Simulation summary

* NaCrSSe (R3m): revPBE hole mass (harmonic mean over directions) 2.643 m_e, largest spin moment on one atom 2.809 μB
* RbLaS2 (R-3m), +1.6% uniaxial strain along [0001], other dimensions held: PBE+D3(BJ) hole mass (harmonic mean over directions) 0.716 m_e, energy relative to the unstrained cell 1.504 meV/atom, uniaxial stress, positive in tension 0.987 GPa